First-principles data

crystal  system  method  remark  molecular adsorption energy (negative if bound) [eV]
clean Ru(0001)  tricarbonyl(trimethylenemethane)ruthenium adsorbed on a full inhibitor layer of methanesulfonic acid (bound by MeSO3H → CH3SO3* + ½ H2; 5.7 per nm²), less one molecule per cell,, cell footprint 1.57 nm²  optB88-vdW//r²SCAN+rVV10  not checked against measurements  -0.79
clean (100)-oriented TiN surface  HfCl4 adsorbed on a full inhibitor layer of bis(dimethylamino)dimethylsilane (bound by SiMe2(NMe2)2 → SiC4H12N* + C2H6N*; 1.1 per nm²), cell footprint 1.78 nm²  optB88-vdW//r²SCAN+rVV10  not checked against measurements; its electronic state is in doubt  -2.73
clean W(110)  bis(ethylcyclopentadienyl)ruthenium adsorbed on a full inhibitor layer of pyridine (bound by pyridine → C5H4N* + ½ H2; 4.7 per nm²), cell footprint 1.48 nm²  r²SCAN+rVV10  not checked against measurements  -0.77
clean Mo(110)  (dimethylamino)dimethyl(3,3,3-trifluoropropyl)silane adsorbed, cell footprint 1.12 nm²  rev-vdW-DF2//r²SCAN+rVV10  this method missed its lab check on desorption  -1.21
non-crystalline Si3N4 with 4.3 surface NH2 and 4.3 surface NH per square nanometer  MoO2Cl2 adsorbed on a full inhibitor layer of butyltrihydroxysilane (bound by Si(nBu)(OH)3 + NH2* → SiC4H11O3* + NH3; 3.4 per nm²), cell footprint 1.16 nm²  HSE06-D3(BJ)//r²SCAN+rVV10  not checked against measurements; one patch of a glass that a learned potential made; the slab has a lower form  -0.58
amorphous SiO2 with 4.1 OH per nm²  (1,3-cyclohexadiene)(p-cymene)ruthenium adsorbed on a full inhibitor layer of acetic acid (bound by AcOH + OH* → C2H3O2* + H2O; 3.4 per nm²), less one molecule per cell,, 1.45 nm² cell  r²SCAN+rVV10  not checked against measurements; one patch of a glass that a learned potential made; the slab has a lower form  -0.93
Cu2O(100) with 5.6 bridging OH/nm² (model of native copper oxide)  tricarbonyl(trimethylenemethane)ruthenium adsorbed on a full inhibitor layer of (dimethylamino)trimethylsilane (bound by SiMe3(NMe2) + H* → SiC3H9* + C2H7N; 2.8 per nm²), less one molecule per cell,, cell footprint 1.43 nm²  optB88-vdW//r²SCAN+rVV10  not checked against measurements  -0.90
bare Cu(111)  pentakis(dimethylamido)tantalum adsorbed on a full inhibitor layer of butanethiol (bound by BuSH → C4H9S* + ½ H2; 6.1 per nm²), 1.48 nm² cell  r²SCAN+rVV10  not checked against measurements  -0.50
hydroxylated ZrO2(-111) in the monoclinic phase, with 4.5 bridging OH/nm²  MoO2Cl2 adsorbed on a full inhibitor layer of acetylacetone (enol) (bound by Hacac + OH* → C5H7O2* + H2O; 3.0 per nm²), less one molecule per cell,, cell footprint 1.33 nm²  r²SCAN+rVV10  not checked against measurements; the reference layer relaxed to a lower form  -1.39
amorphous TiO2 surface bearing 4.1 OH groups per nm²  H2O adsorbed on a full inhibitor layer of butanethiol (bound by BuSH + OH* → C4H9S* + H2O; 2.7 per nm²), cell footprint 1.46 nm²  rev-vdW-DF2//r²SCAN+rVV10  r2SCAN+rVV10 missed its lab check on layers' densities and losses; one patch of a glass that a learned potential made  -0.76
amorphous InGaZnO4 surface bearing 6.9 OH groups per nm²  bis(ethylcyclopentadienyl)ruthenium adsorbed on a full inhibitor layer of butanethiol (bound by BuSH + OH* → C4H9S* + H2O; 5.2 per nm²), less one molecule per cell,, cell footprint 1.16 nm²  optB88-vdW//r²SCAN+rVV10  not checked against measurements; one patch of a glass that a learned potential made; the slab has a lower form  -0.98
amorphous MoO3 with 4.1 OH/nm² (model of the native oxide on Mo)  aniline adsorbed, cell footprint 1.46 nm²  HSE06-D3(BJ)//r²SCAN+rVV10  not checked against measurements; an electron probably moves on adsorption; one patch of a glass that a learned potential made; the adsorbed molecule is an ion  -1.36
amorphous HfO2 surface bearing 6.7 OH groups per nm²  isopropoxodimethylaluminium adsorbed, cell footprint 1.19 nm²  optB88-vdW//r²SCAN+rVV10  not checked against measurements; includes a rearrangement of the surface; one patch of a glass that a learned potential made  -2.66
Si(100)-(2×1):H with one H per dimer atom  bis(2,4-dimethylpentadienyl)ruthenium adsorbed, cell footprint 1.18 nm²  optB88-vdW//r²SCAN+rVV10  not checked against measurements; crowded by its periodic images  -0.80
amorphous Al2O3 surface bearing 7.2 OH groups per nm²  WF6 adsorbed on a full inhibitor layer of aniline (bound by aniline + OH* → C6H6N* + H2O; 4.5 per nm²), less one molecule per cell,, cell footprint 1.11 nm²  HSE06-D3(BJ)//r²SCAN+rVV10  not checked against measurements; one patch of a glass that a learned potential made; the slab has a lower form  -0.74
amorphous WO3, OH coverage 4.1 nm⁻² (native WOx model)  Mo(CO)6 adsorbed, cell footprint 1.46 nm²  r²SCAN+rVV10  not checked against measurements; one patch of a glass that a learned potential made  -0.63
buckled-dimer p(2×2) phase of the clean (100) face of germanium  SiCl4 adsorbed, cell footprint 1.28 nm²  rev-vdW-DF2//r²SCAN+rVV10  this method missed its lab check on desorption  -0.39
Si0.5Ge0.5(100)-(2×1):H (1 H per dimer atom)  Ge2H6 adsorbed, cell footprint 1.22 nm²  HSE06-D3(BJ)//r²SCAN+rVV10  not checked against measurements; one random arrangement of the alloy  -0.56